Simulation summary

[r²SCAN+rVV10] clean (0001) surface of ruthenium, tetrakis(dimethylamido)hafnium adsorbed on a full inhibitor layer of benzaldehyde (bound by benzaldehyde → C7H5O* + ½ H2; 2.5 per nm²), 1.57 nm² cell: interatomic distance of the closest molecule–inhibitor hydrogen–hydrogen pair = 2.18 Å, vertical position of the precursor's Hf atom relative to the topmost non-hydrogen atom of the unperturbed layer, positive above = 0.8 Å, Bader charge of the adsorbate = 0.03 e
[r²SCAN+rVV10] clean (110) surface of tungsten, tetrakis(ethylmethylamido)hafnium adsorbed on a full inhibitor layer of (dimethylamino)trimethylsilane (bound by SiMe3(NMe2) → SiC5H14N* + ½ H2; 2.0 per nm²), 1.48 nm² cell: interatomic distance of the closest molecule–inhibitor hydrogen–hydrogen pair = 2.19 Å, vertical position of the precursor's Hf atom relative to the topmost non-hydrogen atom of the unperturbed layer, positive above = 2.9 Å, Bader charge of the adsorbate = -0.01 e